Au1 Mo1 (P21/m)
functional: PET-OMAD-S (machine-learned potential)
formation energy: 0.16 eV/atom

Pt5Al (Cmmm)
functional: PET-OMAD-S (machine-learned potential)
formation energy: -0.47 eV/atom

Cd1 Hg2 S1 Se1 Te1 (P21)
functional: optB88-vdW
remark: doubtful: it includes the strain energy of another functional's geometry
formation energy: -0.26 eV/atom

N1 Nb1 Ti1 (P4/nmm)
functional: GGA-PBEsol
formation energy: -0.97 eV/atom

C4 Hf1 Nb1 W2 (Pmm2)
functional: rev-vdW-DF2
formation energy: -0.37 eV/atom

Cd2AsI (I-42d)
functional: DFT-LDA
formation energy: -0.36 eV/atom

Cr2 Mo1 Pt3 Rh6 (C2/m)
functional: BLYP
remark: doubtful: it includes the strain energy of another functional's geometry
formation energy: -0.15 eV/atom

In2 S1 Sn1 (I-42d)
functional: PET-OMat-S (machine-learned potential)
formation energy: -0.20 eV/atom

B1 Hf1 Ru3 (Pm-3m)
functional: MS2
formation energy: -0.45 eV/atom

C1 Mg1 Ti1 Zr2 (P4/mmm)
functional: SCAN
formation energy: -0.41 eV/atom

Au2 Rh1 Zn3 (P4/mmm)
functional: MACE-MPA-0 (machine-learned potential)
formation energy: -0.30 eV/atom

Ca1 Cu2 Ge1 S2 Te2 (Fmm2)
functional: DFT-LDA
remark: doubtful: it includes the strain energy of another functional's geometry
formation energy: -0.57 eV/atom

Ag1 I6 La1 Na2 (R3)
functional: r²SCAN
formation energy: -1.47 eV/atom

P1 Rb3 (P63/mmc)
functional: r²SCAN
formation energy: -0.28 eV/atom

SbNbO4 (Cmc21)
functional: r²SCAN
formation energy: -2.25 eV/atom

Au1 Ca2 Cu1 (Fm-3m)
functional: r²SCAN
formation energy: -0.41 eV/atom